Simulation summary

Ta2ZnGa3 (space group R-3m) / r²SCAN / ρ(300 K): 16 μΩ·cm